Calculated properties

Within DD-RSH-CAM with spin-orbit coupling, ilmenite-type CuVO3 in No. 148 is found to have a calculated DD-RSH-CAM E_g(min. direct) − E_g(fundamental) of 0.02 eV. Within DD-RSH-CAM with spin-orbit coupling, anti-Ruddlesden-Popper Sr4P2O in I4/mmm is found to have a calculated DD-RSH-CAM E_g(min. direct) − E_g(fundamental) of 0.04 eV. Within DD-RSH-CAM, LiErS2 in R-3m (remark: 4f levels left out) is found to have a calculated DD-RSH-CAM E_g(min. direct) − E_g(fundamental) of 1.22 eV. B2O3-I was studied in DD-RSH-CAM, where its calculated DD-RSH-CAM E_g(min. direct) − E_g(fundamental) equals 0.27 eV.